{"formula": "orthorhombic EuHN", "sg": "Pnma, #62", "xc": "r2SCAN", "m(Eu) [μB]": 6.62, "m(N) [μB]": -0.04}
{"formula": "orthorhombic B₂Ir₂NpRh", "sg": "Cmmm, #65", "xc": "r2SCAN", "m(Np) [μB]": 3.63, "m(Rh) [μB]": 0.03, "m(Ir) [μB]": -0.04}
{"formula": "trigonal F₆MnRbSc", "sg": "P312, #149", "xc": "r2SCAN+U", "m(Mn) [μB]": 4.28}
{"formula": "tetragonal GdNpRu₂", "sg": "P4/mmm, #123", "xc": "r2SCAN", "m(Gd) [μB]": 7.20, "m(Np) [μB]": 3.10, "m(Ru) [μB]": -0.61}
{"formula": "monoclinic Ca₂N₄PuU", "sg": "P2/m, #10", "xc": "r2SCAN", "m(U) [μB]": 1.08, "m(Pu) [μB]": 4.18}
{"formula": "tetragonal Cd₂F₈MnSr", "sg": "I-4, #82", "xc": "r2SCAN+U", "m(Mn) [μB]": 4.26}
{"formula": "cubic Ni₇Sc", "sg": "Fm-3m, #225", "xc": "r2SCAN", "m(Sc) [μB]": -0.13}
{"formula": "tetragonal CaF₈GdLi₂", "sg": "I-4, #82", "xc": "r2SCAN", "m(Gd) [μB]": 6.77}